DFT results

| Crystal | Symmetry | Theory | Computed E_g [eV] | observed |
|---|---|---|---|---|
| Cd2Zn3Te5 | R3m | HSE06 hybrid DFT | 1.7 | Cd0.4Zn0.6Te (alloy, zinc blende, F-43m): optical gap = 1.7 eV (film, direct; thermally evaporated, annealed at 400 C in Ar, UV-VIS-NIR spectroscopy) |